MS-PBEl run on Nb2Ta (No. 139), (001)-oriented surface, film thickness 4.9 Å finished: electron work function = 3.51 eV
DFT-PBEsol run on Al2LaSc (No. 123) finished: formation energy from the elements = -0.40 eV/atom
WC run on Ag3Cu2Al (P3m1), neutral Al-on-Cu antisite (site 2 of 2), 24-atom cell finished: N(E) within ~0.4 eV of EF = 0.297 states/eV per atom
DFT-PBEsol run on Mo5NbTi (No. 42), (010)-oriented surface, film thickness 11.2 Å finished: surface energy per unit area = 2.80 J m⁻²
SOGGA run on Pd6SnTe2 (No. 189), (10-10)-oriented surface, film thickness 19.3 Å finished: electron work function = 4.56 eV
DFT-HSE06 run on GeS2-II, neutral Ge interstitial, supercell of 30 atoms, under germanium-rich conditions (remark: doubtful: it includes the strain energy of another functional's geometry) finished: E_f = 2.31 eV
DFT-HSE06 run on Hf8Sn (No. 139), (100)-oriented surface, film thickness 4.7 Å finished: calculated E_gap = 0.00 eV
DFT-PBEsol run on Al3CoNiRh (No. 99), Pt on the Rh site, 1 out of 4 (remark: doubtful) finished: net spin magnetic moment per cell = 2.145 Bohr magnetons
r²SCAN+D3(BJ) run on RuS (P4/nmm), sheet, 2 layers finished: N(E) within ~0.2 eV of EF = 0.277 states/eV per atom
DFT-r2SCAN run on KN2Ta (No. 122), (110)-oriented surface, film thickness 8.2 Å finished: valence band maximum below the vacuum level = 3.60 eV
DFT-HSE06 run on Pd5Se (C2/m) finished: N(E) within ~0.2 eV of EF = 0.555 states/eV per atom
r²SCAN+rVV10 run on Ga3Pt4SbSr2 (No. 115), neutral Sb-on-Ga antisite (4-fold site), 30-site supercell, all Δμ = 0 relative to the elemental phases (remark: doubtful: it includes the strain energy of another functional's geometry) finished: E_f = 0.50 eV
DFT-HSE06 run on Ga5PtSc3 (No. 189), (10-10)-oriented surface, film thickness 22.9 Å finished: N(E) within ~0.2 eV of EF = 0.263 states/eV per atom
PET-OMAD-S (machine-learned potential) run on BaHg4Sr (No. 216) finished: formation energy from the elements = -0.46 eV/atom
DFT-PBEsol run on LaMgNi2Si2 (No. 164), (11-20)-oriented surface, film thickness 4.1 Å finished: N(E) within ~0.2 eV of EF = 0.836 states/eV per atom
AM05 run on ScAgSe2 (P-421m) finished: calculated largest gap near EF = 0.547 eV, calculated energy gap between occupied and unoccupied states = 0.547 eV